Computed values

At the transition-state theory on r²SCAN+rVV10 level, GaCl3 adsorbed on a full inhibitor layer of aniline (bound by aniline + OH* → C6H6N* + H2O; 4.2 per nm²) on a-HfO₂ slab with 6.7 surface OH per nm² (supercell area of 1.19 nm²) (remark: not checked against measurements; one patch of a glass that a learned potential made; with estimated vibrations) shows an Arrhenius activation energy of molecular desorption at 250 °C of 1.08 eV, a log10(ν_des / s⁻¹) for desorption of the intact molecule at 250 °C of 18.2, a log10 of the molecular desorption rate constant in s⁻¹ at 150 °C of 5.3, a log10 of the molecular desorption rate constant in s⁻¹ at 250 °C of 7.7 and a log10 of the molecular desorption rate constant in s⁻¹ at 350 °C of 9.4.